DFT results

r²SCAN run on ZnAl2O4 spinel (Fd-3m) (remark: doubtful) finished: hole effective mass (harmonic mean over directions) = 0.937 m_e
PBE run on HfPtS4 (P2/m) (remark: doubtful) finished: hole effective mass (harmonic mean over directions) = 0.610 m_e
PBE+D3(BJ) run on rock-salt AgCl, +2.4% (111) biaxial strain (remark: doubtful) finished: hole effective mass (harmonic mean over directions) = 0.674 m_e
PBEsol run on Li2ZnSnSe4 (I-4), +2% equibiaxial strain in (001), other strain components zero finished: hole effective mass (harmonic mean over directions) = 0.424 m_e
r²SCAN run on ordered Na0.5Li0.5NbO3 (R3), uniaxial ε_[0001] = -2.4%, ε⊥ = 0 finished: hole effective mass (harmonic mean over directions) = 2.699 m_e
PW91 run on TaNbN2 (Imm2) finished: hole effective mass (harmonic mean over directions) = 0.157 m_e
PBE run on MgZn5O6 (R3), -1% (0001) biaxial strain finished: hole effective mass (harmonic mean over directions) = 0.596 m_e, energy relative to the unstrained structure = 1.710 meV/atom, ⟨σ∥⟩ (tension positive) = -2.095 GPa
PBE+D3(BJ) run on In4SeS3 (P-3m1), +1% biaxial strain in the (0001) plane finished: hole effective mass (harmonic mean over directions) = 0.182 m_e, energy relative to the unstrained structure = 1.355 meV/atom, ⟨σ∥⟩ (tension positive) = 0.817 GPa